| Formula | Space group | experimental value | Functional | Remark | Enthalpy of formation [eV per atom] |
|---|---|---|---|---|---|
| trigonal Hf2TaZrS8 | #156 | - | DFT-HSE06 | doubtful: it includes the strain energy of another functional's geometry | -1.56 |
| trigonal Pr2O2Te | #164 | - | DFT-PBEsol | - | -2.87 |
| tetragonal Hf3NbO8 | #115 | - | DFT-PBEsol | - | -3.34 |
| Sc2Te2S | R-3m | - | optB88-vdW | doubtful: it includes the strain energy of another functional's geometry | -1.56 |
| hexagonal LuNi3Si2 | #191 | - | DFT-PBEsol | - | -0.78 |
| monoclinic TiNi2Al5 | #10 | - | DFT-r2SCAN | - | -0.26 |
| hexagonal LuIn3C3 | #194 | - | SG4 | - | 0.52 |
| Cr2Ru3Sn | P4/mmm | - | optB88-vdW | doubtful: it includes the strain energy of another functional's geometry | 0.21 |
| orthorhombic TaV2WTe8 | #44 | - | rVV10 | - | -0.16 |
| orthorhombic MnSnPAs | #24 | - | DFT-r2SCAN | not the ground state; doubtful: it includes the strain energy of another functional's geometry | -0.09 |
| monoclinic C18H14N2O2Se2 | #14 | - | SevenNet-0+D3(BJ) (machine-learned potential) | - | -0.10 |
| cubic Mn3Ge | #223 | - | DFT-r2SCAN | doubtful | -0.04 |
| tetragonal Mg2Co2Pb | #127 | - | SevenNet-l3i5 (machine-learned potential) | doubtful: it relaxed to a cell whose proportions differ from the given one's by over 8% | 0.14 |
| tetragonal Sc4FeCo | #123 | - | PET-OMat-S (machine-learned potential) | - | -0.19 |
| orthorhombic CaCdCu4O6 | #25 | - | DFT-PBEsol | - | -1.07 |
| orthorhombic BaSrMg5Cu5 | #47 | - | DFT-r2SCAN | - | -0.02 |
| cubic ZrAg3 | #221 | - | TM | - | 0.22 |
| tetragonal ZrSeS | #115 | - | DFT-PBEsol | - | -1.45 |
| tetragonal Mn2PbAl | #123 | - | optB86b-vdW | doubtful: the cells may differ in a second way, such as a distortion that only some of them made, so their differences needn't come from the stated change | 0.28 |
| orthorhombic AuCu4In | #65 | - | DFT-PBEsol | - | -0.03 |
| monoclinic Zr2Ta2NbFe | #12 | - | SCAN | doubtful: it includes the strain energy of another functional's geometry | -0.06 |
| rhombohedral Pd2SiGe2 | #160 | - | PET-OMat-S (machine-learned potential) | - | 0.12 |
| tetragonal V2Mn | #139 | - | DFT-r2SCAN | - | -0.15 |
| cubic PbZrS3 | #221 | - | DFT-HSE06 | - | -1.00 |
| AgFeSnSe4 | Imma | - | DFT-HSE06 | - | -0.28 |
| orthorhombic GeSe | #51 | GeSe (Pnma): formation enthalpy = -50.3 kJ/mol (298.15 K, fluorine combustion calorimetry) | rev-vdW-DF2 | - | -0.13 |
| hexagonal Pt2Sn | #194 | - | DFT-PBEsol | - | -0.34 |
| cubic MnCuCoAl | #216 | - | DFT-PBEsol | - | -0.17 |
| tetragonal K2MgCl2Br2 | #139 | - | DFT-PBEsol | - | -1.90 |
| trigonal PbZn3SSe3 | #156 | - | DFT-HSE06 | - | -0.70 |
| BeZnSe2 | Pmc21 | - | DFT-PBEsol | - | -0.72 |
| tetragonal WFe6Ir | #123 | - | DFT-PBEsol | - | 0.03 |